First-principles data

formula, space group, case, theory, remark, result
InGa2AlAs4, I-4, "neutral indium interstitial (In_{i}), periodic cell with 40 atoms", HSE06, -, computed width of the largest electronic gap close to EF 1.026 eV; computed energy separation between the highest filled and lowest empty states 0.000 eV
Ag2CuPSe4, I-4, -, MGGAC, -, computed width of the largest electronic gap close to EF 1.128 eV; computed energy separation between the highest filled and lowest empty states 1.128 eV
MgPb3Sn2Te6, P-1, "neutral Te vacancy (next to 3 Pb and 3 Sn), 36-atom cell", HSE06, -, computed width of the largest electronic gap close to EF 0.517 eV; computed energy separation between the highest filled and lowest empty states 0.517 eV
Co3C2Se2O10, C2/m, "Fe substituting for Co (site 1 of 2), 1 in 6", PBEsol0, doubtful, computed width of the largest electronic gap close to EF 3.069 eV